First-principles data

tetragonal HfFeIr2Co2Al2 (P-4m2) was studied in PBEsol+DMFT, where its maximum dynamically screened moment of a d shell in the paramagnetic state equals 2.602 μ_B and its largest unscreened (instantaneous) d-shell local moment equals 2.797 μ_B.

Within PBEsol+DMFT, monoclinic Fe3CoPt2 (C2/m) is found to have a theoretical energy gap of 0.0 eV.

CaBi2S4 (R-3m) was studied in rev-vdW-DF2, where its V/N equals 25 Å3/atom.

rhombohedral MnIn2AlO6 (R3) was studied in r2SCAN meta-GGA, where its magnetic moment per atom equals 0.4 μB/atom.

MnCo2Al3 (I4/mmm) was studied in PET-OMat-S (machine-learned potential), where its formation energy equals -0.5 eV per atom.

monoclinic Cd2HgSe2Te (Cm) was studied in Stillinger-Weber (force field), where its Hill-averaged shear modulus GH equals 22.87 GPa, its polycrystalline Young's modulus (Hill) equals 59.34 GPa, its Poisson's ratio (Hill) equals 0.297, its longitudinal sound speed in the polycrystalline material equals 3.464 km s⁻¹, its vt (polycrystal) equals 1.860 km s⁻¹ and its Debye temperature from elastic wave velocities equals 199.5 K.

Pb3In2O5Se (P4/mmm) was studied in r2SCAN meta-GGA, where its V/N equals 17 Å3/atom.

orthorhombic MoS3 (Cmcm) was studied in rVV10, where its formation energy equals -0.3 eV per atom. Experiment gives MoS3 (phase not stated) a formation enthalpy of -0.663 eV/atom (298 K).

Within r²SCAN+D3(BJ)-ATM, triclinic C20H14N4 (P-1) (at 3 gigapascals) is found to have a theoretical direct gap Eg,dir of 2.060 eV.

RuCuZn2 (P42/mmc) was studied in r2SCAN meta-GGA, where its near-Fermi-level density of states (DOS, window half-width ≈ 0.4 eV) equals 0.471 states/eV per atom, its spin polarisation near the Fermi level equals -27.72 %, its largest local spin magnetic moment μ_spin equals 0.980 μ_B and its energy relative to the Fm-3m ordering equals -8.113 meV atom⁻¹.

epsilon-NbN (P63/mmc) (at 3 gigapascals) was studied in SCAN, where its theoretical energy gap equals 0.0 eV. In experiments on NbN (δ, cubic, Fm-3m) at ambient pressure, the band gap is 0 eV (a metal, no gap).

cubic NpS (Fm-3m) (ε_biax = +1.6% in the (001) plane) was studied in SevenNet-0 (machine-learned potential), where its E_strain equals 6.670 meV atom⁻¹ and its avg. in-plane stress (+ = tension) equals 3.068 GPa.